Calculated properties

YVO4 in I41/amd, No. 141, point defect Lu_{Y}, 1 of 6 replaced / DFT-HSE06 / calculated max. energy gap near EF 4.588 eV / calculated HOMO-LUMO gap 4.588 eV [measured: undoped YVO4 (I41/amd): band gap 3.7 eV (phosphor host, Eu activated)]
Pb2HfTiO6 in Cm / DFT-HSE06 / calculated max. energy gap near EF 3.848 eV / calculated HOMO-LUMO gap 3.848 eV
Al2In13Ga9Se24 in P31m, No. 157, intermediate pair / HSE06+D3(BJ) / calculated max. energy gap near EF 1.324 eV / calculated HOMO-LUMO gap 1.324 eV
InGaSe2 in Pmm2, No. 25, point defect Cd_{Ga} (site 2 of 2), 1 of 8 replaced / HSE06+D3(BJ) / calculated max. energy gap near EF 0.951 eV / calculated HOMO-LUMO gap 0.000 eV